DFT results

FeAl6 (#63), As replacing Al (site 3 of 3), substituted fraction x = 1/24 by HSE12 => density of states within about 0.4 eV of the Fermi level 0.250 states/eV per atom